tungsten digermanide (I4/mmm), at 4.5 GPa
functional: PBEsol
lowest optical phonon at the zone centre (negative if imaginary): 179.2 cm⁻¹

AgC2FeO6 (R-3), -2% strain applied along the [0001] axis
functional: PET-OMat-S (machine-learned potential)
remark: not the ground state
lowest optical phonon at the zone centre (negative if imaginary): 99.07 cm⁻¹

CuPt-ordered GaAlAs2 (R3m), +1.5% uniaxial strain along [0001]
functional: LDA
lowest optical phonon at the zone centre (negative if imaginary): 66.50 cm⁻¹

MoSeTe, two-dimensional crystal
functional: r2SCAN
lowest optical phonon at the zone centre (negative if imaginary): 87.86 cm⁻¹

IrAl2 (P4/mmm), +1.5% uniaxial strain along [110]
functional: PBEsol
lowest optical phonon at the zone centre (negative if imaginary): 183.9 cm⁻¹

C2SiZr (P3m1), +3% strain applied along the [1-100] axis
functional: PBE
lowest optical phonon at the zone centre (negative if imaginary): 40.64 cm⁻¹

molybdenum disulfide, two-dimensional crystal, in-plane strain: +1.6%, biaxial
functional: PBEsol
lowest optical phonon at the zone centre (negative if imaginary): 280.5 cm⁻¹

B4 magnesium oxide, +3% biaxial strain in (11-20), no Poisson relaxation
functional: rigid-ion Morse (force field)
lowest optical phonon at the zone centre (negative if imaginary): 154.6 cm⁻¹